Calculated properties

HISS run on an N dangling bond (backed by three Ga) with O in place of the N near the interface of SiO2 on the polar faces of Al0.25Ga0.75N, 1.1 Å into the Al0.25Ga0.75N from interface 2, the N face, (000-1), of Al0.25Ga0.75N against SiO2 (remark: one site in one model; not checked against measurements) finished: passivation reaction energy (negative if exothermic) exchanging atoms with O2 molecules and N2 molecules (Fermi level at mid-gap of Al0.25Ga0.75N) = -4.43 eV